DFT results

According to HSE06-D3//r2SCAN+rVV10, SiMe3(OH) adsorbed on amorphous SiO2 with 4.1 OH per nm² (intact molecule, surface coverage 0.69 nm^-2) (remark: the same calculation in r2SCAN+rVV10 missed its lab check; one small patch, and a learned potential made the glass; the surface is metastable, as it has a lower form) has an E_slab+ads − E_slab − E_ads,free of -1.23 eV. At the rev-vdW-DF2 level, TiI4/NiAl(110), clean surface (intact molecule, surface coverage 1.08 nm^-2) (remark: the same calculation in r2SCAN+rVV10 missed its lab check; at best metastable, as a reacted form is lower in r2SCAN+rVV10) shows an E_slab+ads − E_slab − E_ads,free of -2.03 eV. At the RPBE//rev-vdW-DF2 level, CH3N(CH3)CH2CHCH2 adsorbed on Ni/Si-terminated NiSi(111) (remark: the same calculation in rev-vdW-DF2 missed its lab check) shows a chemisorption or physisorption energy (negative if bound) of -0.87 eV and a formation energy (gas-phase references: CH4, NH3, H2) of 5.29 eV. According to RPBE-D3//r2SCAN+rVV10, ClF3 adsorbed on the bare a-InGaZnO4 surface (a = amorphous) (intact molecule, surface coverage 0.86 nm^-2) (remark: not checked against measurements; partly dissociated, with a bond stretched by over 18%; one small patch, and a learned potential made the glass; at best metastable, as a reacted form is lower in r2SCAN+rVV10) has an E_slab+ads − E_slab − E_ads,free of -0.93 eV. According to r2SCAN+rVV10//rev-vdW-DF2, HCl adsorbed on Si-terminated CoSi2(111) precovered with 2.0 Co(Cp) per nm² (cell cross-section 1.49 nm^2) (remark: the same calculation in rev-vdW-DF2 missed its lab check on clean surfaces) has a chemisorption or physisorption energy (negative if bound) of -0.65 eV. At the RPBE//rev-vdW-DF2 level, MoOCl4 on Si-terminated tetragonal MoSi2(112) with 7.3 preadsorbed H atoms per nm² (cell cross-section 1.24 nm^2) (remark: the same calculation in rev-vdW-DF2 missed its lab check on clean surfaces; the layer rearranges into a higher form than its reference, and a lower one may exist) shows a chemisorption or physisorption energy (negative if bound) of -0.61 eV. At the r2SCAN+rVV10 level, SiCl4 adsorbed on GaN(10-10), with one OH on each top Ga and one H on each top N (coverage 1.01 per nm², intact) (remark: not checked against measurements; at best metastable, as a reacted form is lower in r2SCAN+rVV10) shows an E_slab+ads − E_slab − E_ads,free of -0.74 eV. At the rev-vdW-DF2//r2SCAN+rVV10 level, MeOH adsorbed on a free sheet of graphene (intact molecule, surface coverage 0.77 nm^-2) shows an E_slab+ads − E_slab − E_ads,free of -0.19 eV.